DFT results

Within r2SCAN+rVV10, Fm-3m Ir(111) on Im-3m W(100), fit 4 is found to have a work of separation W_sep of 6.11 J m⁻², a closest atomic contact across the interface of 2.55 Å and a work function difference (Ir minus W) of 1.21 eV.
Fd-3m PrMg2(111) on P63mc GaN(10-10) was studied in r2SCAN+rVV10 (remark: this method failed a lab check: work of separation), where its work of separation W_sep equals 2.70 J m⁻².